{"formula": "Al3GaSb2As2", "sg": "Cmm2", "xc": "DFT (LDA)", "mean electron effective mass [electron masses]": 0.12}
{"formula": "Co5Pt4", "case": "(110) film, about 11 Å thick ({100} on the underlying cubic axes)", "xc": "DFT-PBEsol", "work function [eV]": 5.26}